r²SCAN ΔSCF on r²SCAN+rVV10 geometries run on Mo(110)-(2×1) with 0.5 ML of O in threefold hollow sites, Cl atom (bonded to 3 Mo of the surface; one of 2 alike) of reacted Si2Cl6 (split into Cl4Si2 (on O) and 2 × Cl (on Mo)), surface coverage 0.89 nm⁻² (remark: not checked against measurements; other products may be lower) finished: Cl 2p3/2 binding energy shift relative to Cl bonded to Si in gas-phase Si₂Cl₆ (work function of the adsorbate-free surface added) = -2.52 eV, initial-state component of the Cl 2p3/2 binding energy shift with respect to Cl bound to Si in gaseous Si₂Cl₆, vacuum-referenced by adding the adsorbate-free surface's work function = 0.40 eV, final-state term of ΔBE(Cl 2p3/2) vs. Cl bonded to Si in gas-phase Si₂Cl₆, after adding the work function Φ of the adsorbate-free surface = -2.92 eV
HSE06 ΔSCF on r²SCAN+rVV10 geometries run on (101) surface of α-cristobalite SiO₂ with a single-silanol density of 4.9 nm⁻², Cl atom (in BCl3HHfO2; bonded to Hf; one of 3 alike) of the adsorbed product of the step B-O-H* + HfCl4 → B-O-HfCl3* + HCl (earlier: BCl3 binds at O-H and loses Cl as HCl, then H2O replaces the grafted group's Cl with OH, releasing HCl (twice)), surface coverage 0.61 nm⁻² (remark: not checked against measurements; the product may have lower forms) finished: Cl 2p3/2 core-level shift (CLS) from the line of Cl bound to Hf in gas-phase HfCl₄ = -1.69 eV
PBEsol ΔSCF on r²SCAN+rVV10 geometries run on hydroxylated α-Al₂O₃(0001) slab carrying 15.3 bridging OH groups per square nanometer of surface, Cl atom (bonded to Al; accepting 2 H bonds from O; one of 2 alike) of intact adsorbed AlMeCl2, surface coverage 0.73 nm⁻² (remark: not checked against measurements) finished: core-level Cl 2p3/2 binding-energy shift (relative to Cl bonded to Al in gaseous AlMeCl2) = -2.46 eV
r²SCAN ΔSCF on r²SCAN+rVV10 geometries run on adsorbate-free Ru (0001) facet, Cl atom (in ClMoO; bonded to Mo) of reacted MoOCl4 (split into ClMoO (on Ru) and 3 × Cl (on Ru)), surface coverage 0.99 nm⁻² (remark: not checked against measurements; other products may be lower) finished: Cl 2p3/2 binding energy shift relative to Cl bonded to Mo in gas-phase MoOCl₄ (work function of the adsorbate-free surface added) = -2.46 eV, initial-state component of the Cl 2p3/2 binding energy shift with respect to Cl bound to Mo in gaseous MoOCl₄, vacuum-referenced by adding the adsorbate-free surface's work function = -0.56 eV, final-state term of ΔBE(Cl 2p3/2) vs. Cl bonded to Mo in gas-phase MoOCl₄, after adding the work function Φ of the adsorbate-free surface = -1.90 eV